Computed values

Task: estimate the HSE result for BiNiTe in Pmn21, orthorhombic.
Answer: calculated E_g 0.00 eV

Q: What does r²SCAN give for Y5SeS4 in C2/m?
A: The optical dielectric constant (real part, 633 nm) is -7.2 and the absorptive part ε_2 of the complex permittivity for 633 nm light is 2.4.

Q: What does r²SCAN give for La3RhIn3Ge2 in P-62m, hexagonal?
A: The unscreened intraband plasma energy is 2.37 eV, the minimum unscreened plasma energy over polarizations is 2.05 eV, the lowest plasmon excitation energy is 13.10 eV, the solar absorptivity of the opaque material is 48 %, the visible light transmission (VLT) through a 10 nm film is 21 % and the width of the hyperbolic frequency range is 0.01 eV.

Q: What does r²SCAN give for Mg3Ni7B2 in R-3m, rhombohedral?
A: The K_0 is 146 GPa.

Q: What does r²SCAN give for Ca3La2Pt2 in C2/m, monoclinic (remark: metallic, and in good metals electrons carry most of the heat)?
A: The bulk-to-shear modulus ratio is 2.46, the speed of longitudinal sound waves is 2.85 km/s, the transverse sound velocity is 1.46 km/s, the mean sound speed is 1.64 km/s, the Debye temperature θ_D is 155 K and the minimum phonon thermal conductivity is 0.33 W m⁻¹ K⁻¹.

Task: estimate the r²SCAN result for Sr3YIr8 in R3m, rhombohedral.
Answer: mean Bader atomic volume of strontium 15.6 Å^3, mean Bader atomic volume of yttrium 14.3 Å^3 and mean Bader atomic volume of iridium 20.4 Å^3

Q: What does r²SCAN give for SrNp(PO4)2 in Cmce, orthorhombic?
A: The electron effective mass m_e* along the a direction is 8.5 m_0 and the electron effective mass along b is 10 m_0.

Task: estimate the r2SCAN+U+rVV10 result for Fe2PdBr6Cl2 in P-3, trigonal.
Answer: electric field gradient V_zz at Fe -4.15 ×10²¹ V/m², asymmetry parameter η of the Fe EFG tensor 0.00, electric field gradient V_zz at Br 30.4 ×10²¹ V/m², asymmetry parameter η of the Br EFG tensor 0.75, absolute value of eQV_zz/h at the bromine nucleus 227 MHz and maximum bromine nuclear quadrupole resonance (NQR) frequency 124 MHz

Q: What does r²SCAN give for LiN in Immm, orthorhombic?
A: The wavelength at the reflectance minimum is 480 nm and the R at the reflectance dip is 52 %.

Task: estimate the r²SCAN result for ErMoO4Cl in C2/m, monoclinic.
Answer: K_0 83 GPa

Task: estimate the r²SCAN result for Sr2Ag2In3 in C2/m, monoclinic.
Answer: elastic tensor component C11 64.8 GPa, elastic tensor component C12 33.6 GPa, elastic tensor component C13 24.2 GPa, elastic tensor component C22 80.2 GPa, elastic tensor component C23 41.2 GPa and elastic tensor component C33 68.2 GPa

Q: What does r2SCAN + spin-orbit coupling give for davemaoite (CaSiO3) in Pm-3m, cubic?
A: The split-off energy Δ_so is 0.020 eV, the spin splitting ΔE_VB is 0.00 meV, the valence-band spin-splitting coefficient α is 0.00 eV Å, the energy separation of the spin-split conduction bands is 0.00 meV and the k-linear conduction-band spin-splitting coefficient is 0.00 eV Å.

Task: estimate the r2SCAN+U result for Tl2CdUBr8 in P2/m.
Answer: magnetisation μ_0M 0.052 T

Q: What does r2SCAN+rVV10 give for CrHfSe4 in P2/m, monoclinic?
A: The magnitude of m_s(Cr) with SOC is 2.74 Bohr magnetons and the net spin moment μ_S from a spin-orbit calculation is 2.40 μB per formula unit.

Q: What does r²SCAN give for Tl2Ti(IO3)6 in R-3, rhombohedral?
A: The I 5p PDOS per atom integrated over occupied states is 2.2, the barycentre of the filled part of the I 5p band referenced to the valence band edge E_v is -5.16 eV, the O 2p PDOS per atom integrated over occupied states is 4.9 and the barycentre of the filled part of the O 2p band referenced to the valence band edge E_v is -2.45 eV.

Task: estimate the r²SCAN result for Sc2WO6 in P321, trigonal.
Answer: elastic tensor component C11 284 GPa, elastic tensor component C12 116 GPa, elastic tensor component C13 132 GPa, elastic tensor component C33 223 GPa, elastic tensor component C44 78.7 GPa and elastic tensor component C14 -1.3 GPa